Computed values

| Formula | System | Theory | Remark | Result |
|---|---|---|---|---|
| free-standing (101) slab of polar orthorhombic (Pca21) Hf₀.₅Zr₀.₅O₂ with 8 cation layers | 1 F⁻ added at the positive polar surface and 1 F replacing O at the negative one per 74 Å², 1×2 in-plane supercell, polar c axis, Hf planes alternating with Zr planes | one-shot HSE06 on r2SCAN+rVV10 orbitals and geometries | not checked against measurements; the k-mesh can miss a band edge | ionisation energy (polarization's positive face) 7.21 eV; ionisation energy (polarization's negative face) 7.75 eV; electron affinity (polarization's positive face) 2.55 eV; electron affinity (polarization's negative face) 3.09 eV; theoretical band gap (counting any surface states) 4.66 eV |
| free-standing (110) slab of polar orthorhombic (Pca21) ZrO₂ with 8 cation layers | biaxially strained by -1.5%, bare surfaces, polar axis [001] | HSE06 on r2SCAN+rVV10 geometries | not checked against measurements; the k-mesh can miss a band edge | ionisation energy (mean of both faces) 6.34 eV; electron affinity (mean of both faces) 1.37 eV; theoretical band gap (counting any surface states) 4.97 eV |
| vacuum-separated HfO₂ (011) slab containing 8 cation layers and constructed from the monoclinic structure (space group P21/c) | biaxial strain ε = -1.5%, bare surfaces | HSE06 on r2SCAN+rVV10 geometries | this method missed its lab check; the k-mesh can miss a band edge | ionisation energy (from the bulk band edge, mean of both faces) 7.96 eV |